Computed values

Mg2InAl3O8 (space group R-3m) by hybrid DFT (HSE06) -> calculated minimum direct energy gap 5.428 eV